Computed values

The reaction Zr* + F* + iPrOH(g) → Zr(OiPr)* + HF(g) at the added Zr atom (originally bonded to 6 F) on β-ZrF4(100) with one added ZrF4 unit (1.54 nm² surface cell) was studied in ωB97M-V//r2SCAN+rVV10 (remark: not checked against measurements), where its reaction energy of the ligand's uptake equals -0.10 eV. The reaction Ga(NMe2)* + Cl* + HNMe2(g) → Ga(NMe2)2* + HCl(g) at a top Ga atom (originally bonded to 3 N and 2 Cl) on GaN(0001), with three Cl for every four top Ga atoms (1.05 nm² cell) was studied in RPBE//r2SCAN+rVV10 (remark: not checked against measurements; a state may be metastable; the polar slab has an unscreened field), where its reaction energy of the ligand's uptake equals 2.27 eV. Within RPBE//r2SCAN+rVV10, the reaction Sn(NH3)* + NH3(g) → Sn(NH3)2* at a top Sn atom (originally bonded to 6 F) on (001)-oriented SnF4 surface (1.65 nm² surface cell) (remark: not checked against measurements) is found to have a reaction energy of the ligand's uptake of -0.69 eV. The reaction Sc(py)* + pyridine(g) → Sc(py)2* (py = pyridine) at a top Sc atom (originally bonded to 6 F) on six-coordinated surface site of ScF3(100) (1.62 nm² surface cell) was studied in r2SCAN+rVV10 (remark: not checked against measurements; a state may be metastable), where its reaction energy of the ligand's uptake equals -1.29 eV. Within ωB97M-V//r2SCAN+rVV10, the reaction Ga(acac)2* + F* + Sn(acac)2(g) → Ga(acac)3* + SnF(acac)(g) at a top Ga atom (originally bonded to 6 F) on six-coordinated surface site of GaF3(01-12) (2.01 nm² surface cell) (remark: not checked against measurements; a state may be metastable) is found to have a reaction energy of the ligand's uptake of 0.98 eV. Within r2SCAN+rVV10, the reaction LaI* + Cl* + HI(g) → LaI2* + HCl(g) at a top La atom (originally bonded to 8 Cl) on LaCl3(10-10) (1.96 nm² cell) (remark: not checked against measurements) is found to have a reaction energy of the ligand's uptake of -0.04 eV. Within rev-vdW-DF2//r2SCAN+rVV10, the reaction Pb* + F* + SiH4(g) → PbH* + SiH3F(g) at a top Pb atom (originally bonded to 7 F) on β-PbF2 (111) surface (1.35 nm² surface cell) (remark: not checked against measurements; may include a rearrangement of the surface) is found to have a reaction energy of the ligand's uptake of 1.13 eV. The reaction Ti(Me2amd)2* + H(Me2amd)(g) → Ti(Me2amd)3* + H* (on O) (Me2amd = N,N'-dimethylacetamidinate) at a top Ti atom (originally bonded to 5 O) on clean (110) facet of rutile-structured TiO2 (1.15 nm² surface cell) was studied in r2SCAN+rVV10 (remark: not checked against measurements; a state may be metastable; crowded by its periodic images; sensitive to the slab's thickness), where its reaction energy of the ligand's uptake equals 0.66 eV.